Computed values

Formula, Space group, Case, Method, Remark, Result, observed
Mo5Ni2, C2/m, at 9 GPa, vdW-DF-cx, -, density of states within about 0.2 eV of the Fermi level 0.804 states/eV per atom, -
NbV₂Ge₂, "P4/mbm, no. 127", -, PBEsol, -, density of states within about 0.2 eV of the Fermi level 0.900 states/eV per atom, -
RuNiF₆, "P312, no. 149", -3% [11̄00] uniaxial strain, r2SCAN, -, "density of states within about 0.2 eV of the Fermi level 0.618 states/eV per atom; spin polarisation near the Fermi level -100 %; largest spin moment on one atom 1.769 μB; uniaxial stress, positive in tension -2.600 GPa", -
ZrNb2Mn, P4/mmm, +4.5% uniaxial strain along [110], HSE06, -, density of states within about 0.2 eV of the Fermi level 0.627 states/eV per atom; mean Fermi velocity 5.104 10⁵ m/s, -
Al₄LaY, "F4̄3m, no. 216", -, AM05, -, density of states within about 0.2 eV of the Fermi level 0.668 states/eV per atom, -
NiLa₂O₄, "I4/mmm, no. 139", -, r2SCAN, not the ground state, density of states within about 0.2 eV of the Fermi level 0.035 states/eV per atom; spin polarisation near the Fermi level 39.34 %; largest spin moment on one atom 1.659 μB, "NiLa2O4 (phase not stated): ordered moment 1.68 μB (for Ni, neutron diffraction)"
LaGa2Si2, P-3m1, on the lattice of LaAl2Si2, BEEF-vdW, -, density of states within about 0.2 eV of the Fermi level 0.480 states/eV per atom, -
PdSr₃Ca, "I4mm, no. 107", -, AM05, -, density of states within about 0.2 eV of the Fermi level 0.744 states/eV per atom, -
NbBaS₃, "Pm3̄m, no. 221", "(001) biaxial strain, ε∥ = +1.5%, ε⊥ = 0", r2SCAN, -, "density of states within about 0.2 eV of the Fermi level 0.292 states/eV per atom; energy relative to the unstrained cell 6.459 meV/atom; mean in-plane stress, positive in tension 2.883 GPa", -
Pt₅Ta, "P6̄2m, no. 189", using the TaAu₅ cell parameters, r2SCAN, -, density of states within about 0.2 eV of the Fermi level 0.861 states/eV per atom, -
CrSO6, P4/mmm, -, r2SCAN, -, density of states within about 0.2 eV of the Fermi level 0.293 states/eV per atom; spin polarisation near the Fermi level -1.72 %; largest spin moment on one atom 1.338 μB, -
ZrTe₃Se, "Ama2, no. 40", -, MS2, -, density of states within about 0.2 eV of the Fermi level 0.201 states/eV per atom, -
Pd₂PtMn, "P4/mmm, no. 123", -, PBEsol+SOC, -, "density of states within about 0.2 eV of the Fermi level 0.984 states/eV per atom; largest spin moment on one atom 3.669 μB; largest orbital moment on one atom, in size 0.045 μB", -
Ni₃PtFe₂, "P4/mmm, no. 123", under biaxial strain of -1.6% in the (001) plane, PBEsol, -, "density of states within about 0.2 eV of the Fermi level 1.002 states/eV per atom; spin polarisation near the Fermi level -45.84 %; largest spin moment on one atom 2.625 μB; energy relative to the unstrained cell 5.709 meV/atom; mean in-plane stress, positive in tension -5.410 GPa", -
Sn₈AuNi, "C222, no. 21", under biaxial strain of -3% in the (001) plane, LDA, -, density of states within about 0.2 eV of the Fermi level 0.401 states/eV per atom, -
PtZr₃Hf₃Sb₂, "P6̄2m, no. 189", -, rMS-RPBEl, -, density of states within about 0.2 eV of the Fermi level 0.607 states/eV per atom, -